| compound | system | functional | remark | Zn 1s XPS binding energy shift (initial-state approximation) referenced to the mean of all Zn sites in the defect-free film [eV] | Zn 1s binding energy shift in the initial-state approximation, relative to the same atom without the defect [eV] |
|---|---|---|---|---|---|
| amorphous InGaZnO4 | Zn atom (bonded to 4 O; 3.67 Å from the defect) at an O vacancy holding one H (charge +1; as H on metal; the missing O was bonded to 2 In and 2 Zn; nearest metals Zn at 1.9 Å, In at 2.0 Å, In at 2.4 Å, Zn at 2.5 Å and Zn at 3.8 Å) | r²SCAN | not checked against measurements; a learned potential made the glass; without the cell's charged background, about 0.2 eV higher per unit of positive charge; with the core hole its sign may differ | -0.28 | 0.08 |
| amorphous InZnO_x (In/Zn = 1/5) | Zn atom (bonded to 3 O; to 4 O without the defect; 2.62 Å from the defect) at an O vacancy (charge +2; the missing O was bonded to 4 Zn; nearest metals Zn at 2.1 Å, Zn at 2.5 Å, Zn at 2.6 Å, Zn at 2.7 Å and Zn at 3.7 Å) | r²SCAN | not checked against measurements; a learned potential made the glass; includes a lasting rearrangement of the glass; without the cell's charged background, about 0.2 eV higher per unit of positive charge; with the core hole its sign may differ | 1.03 | 0.75 |
| amorphous In-Ga-Zn oxide (In:Ga:Zn = 1:3:6) | Zn atom (bonded to 4 O; 3.37 Å from the defect) at an O vacancy holding one H (charge -1; as H on metal; the missing O was bonded to 1 In, 1 Ga and 1 Zn; nearest metals Ga at 2.1 Å, Zn at 2.3 Å, Zn at 3.1 Å, In at 3.4 Å and Zn at 3.5 Å) | r²SCAN | not checked against measurements; a learned potential made the glass; it may ionize in a larger cell; metals trap two of the electrons, and in HSE06 such forms are almost never as stable as charge +1; without the cell's charged background, about 0.2 eV higher per unit of positive charge; with the core hole its sign may differ | -0.62 | 0.11 |
| amorphous indium gallium zinc oxide with an atomic ratio of In:Ga:Zn = 2:1:2 | Zn atom (bonded to 4 O; 3.87 Å from the defect) at an O vacancy holding one H (charge -1; as H on metal; the missing O was bonded to 2 Ga and 1 Zn; nearest metals Zn at 1.7 Å, Ga at 1.8 Å, Ga at 2.6 Å, Zn at 2.9 Å and In at 3.2 Å) | r²SCAN | not checked against measurements; a learned potential made the glass; it may ionize in a larger cell; metals trap two of the electrons, and in HSE06 such forms are almost never as stable as charge +1; includes a lasting rearrangement of the glass; without the cell's charged background, about 0.2 eV higher per unit of positive charge; with the core hole its sign may differ | 0.17 | 0.06 |
| amorphous In-Zn oxide (In:Zn = 1:3) | Zn atom (bonded to 4 O; 3.69 Å from the defect) at an O vacancy holding one H (charge +1; as H on metal; the missing O was bonded to 1 In and 3 Zn; nearest metals In at 1.9 Å, Zn at 2.0 Å, Zn at 2.0 Å, Zn at 2.3 Å and Zn at 3.4 Å) | r²SCAN | not checked against measurements; a learned potential made the glass; includes a lasting rearrangement of the glass; without the cell's charged background, about 0.2 eV higher per unit of positive charge; with the core hole its sign may differ | 0.22 | -0.32 |
| amorphous In-Ga-Zn oxide (In:Ga:Zn = 5:1:6) | Zn atom (bonded to 4 O; 2.60 Å from the defect) at interstitial H (charge -1; as a hydroxyl; nearest metals Zn at 2.4 Å, Ga at 2.5 Å, Zn at 2.6 Å, In at 2.8 Å and In at 3.0 Å) | r²SCAN | not checked against measurements; a learned potential made the glass; it may ionize in a larger cell; metals trap two of the electrons, and in HSE06 such forms are almost never as stable as charge +1; without the cell's charged background, about 0.2 eV higher per unit of positive charge; with the core hole its sign may differ | -0.01 | 0.13 |
| amorphous GaZnO_x (Ga/Zn = 1/5) | Zn atom (bonded to 4 O; 3.45 Å from the defect) at an O vacancy holding two H (charge 0; as two H on metals; the missing O was bonded to 4 Zn; nearest metals Zn at 1.7 Å, Zn at 1.8 Å, Zn at 2.8 Å, Zn at 2.9 Å and Zn at 3.7 Å) | r²SCAN | not checked against measurements; a learned potential made the glass; with the core hole its sign may differ | -0.75 | -0.40 |
| amorphous InZnO_x (In/Zn = 2/1) | Zn atom (bonded to 4 O; 2.93 Å from the defect) at interstitial H (charge -1; as H on metal; nearest metals In at 1.8 Å, In at 1.9 Å, Zn at 2.9 Å, In at 3.0 Å and Zn at 3.4 Å) | r²SCAN | not checked against measurements; a learned potential made the glass; usually not the lowest form at this charge; without the cell's charged background, about 0.2 eV higher per unit of positive charge; with the core hole its sign may differ | 0.32 | -0.01 |